Q: What does DFT-PBE give for a Sn_P center in orthorhombic PbAu2P2 [Cmcm] (site fraction 1/12)?
A: The density of states within about 0.4 eV of the Fermi level is 0.334 states/eV per atom.

Q: What does LAK give for a (001)-oriented tetragonal ordered Sc0.5In0.5N surface [I41/amd] (d_slab = 6.8 Å)?
A: The ionization potential is 3.9 eV.